Simulation summary

Compound & Space group & System & Theory & Result & experimental value \\
\hline
Zr4Hf3N7 & P-1, triclinic & - & DFT-r2SCAN & lattice constant a 3.215 Å; lattice constant b 7.211 Å; lattice constant c 7.924 Å & - \\
zincblende GaAs(110) & - & 4.0 Å slab & DFT (LDA) & surface energy 0.67 J/m² & surface energy 0.86 J/m² (zinc-blende, (110) face) \\